DFT results

| Formula | Symmetry | System | Theory | Remark | Result |
|---|---|---|---|---|---|
| TiMoSe3Te | P3m1 | S substituting for Se (site 2 of 3), 1 in 12 | r2SCAN+rVV10 | - | D(E) averaged from about 0.4 eV below to about 0.4 eV above EF 0.335 states/eV per atom |
| Sc3In3Ga2N8 | C2/m | neutral N vacancy (site 1 of 5), 48-atom cell | hybrid DFT (HSE06) | - | calculated maximum gap around the Fermi energy 1.690 eV; calculated HOMO-LUMO gap 0.000 eV |
| Pd9GaSn2 | I4mm | neutral Ga on the Sn site (site 2 of 2), pure-element reservoirs, 24-atom supercell | DFT (r2SCAN) | - | defect formation energy -0.09 eV |
| MnPt4PdAs | P4/mmm | neutral Pt on the Pd site, pure-element reservoirs, 28-atom supercell | DFT-PBEsol | - | defect formation energy 0.03 eV |
| Hf2S3Se | Pm | freestanding sheet, thickness 1 layer | DFT (LDA) | doubtful | electron effective mass m* 0.38 m_0 |
| Al8AsP3Sb4 | R-3m | - | PET-MAD-S 1.6 (machine-learned potential) | - | formation energy -0.15 eV per atom |
| Rh3BSn | P4/mbm | - | hybrid DFT (HSE06) | doubtful: it includes the strain energy of another functional's geometry | formation energy -0.63 eV per atom |
| SrPdSb | P-6m2 | (11-20) surface, thickness t = 4.5 Å | PET-OMat-S (machine-learned potential) | - | surface energy 0.68 J m-2 |
| Zr5Ru4Ni | P4/mmm | - | DFT (LDA) | - | D(E) averaged from about 0.2 eV below to about 0.2 eV above EF 0.634 states/eV per atom |
| InAlBSb3 | Imm2 | neutral vacant In site, pure-element reservoirs, 30-atom supercell | OFR2 | doubtful: it includes the strain energy of another functional's geometry | defect formation energy 0.98 eV |
| Ba3ScZr2O9 | P-3m1 | K substitutional on Ba (site 2 of 2), substitution level 1/6 | MACE-MPA-0 (machine-learned potential) | - | substitution energy 4.44 eV |
| Cs4ZnAs2 | R-3m | (11-20) surface, 15.4 Å film | PET-OMat-S (machine-learned potential) | - | surface energy 0.17 J m-2 |
| Co2AgS4 | I41/amd | P substitutional on S, substitution level 1/16 | DFT-PBEsol | - | D(E) averaged from about 0.4 eV below to about 0.4 eV above EF 0.508 states/eV per atom |
| TiPt3 | - | thin (100)-oriented layer, thickness ~8 Å, Ir replacing the outermost Pt atoms | DFT (r2SCAN) | - | E_vac − EF 4.77 eV |
| ZrPtGe | P63mc | - | DFT-PBEsol | - | formation energy -1.00 eV per atom |
| Sr2Sc2O5 | C2/m | (110) surface, 7.7 Å film | DFT (r2SCAN) | - | electron affinity (EA) 0.71 eV |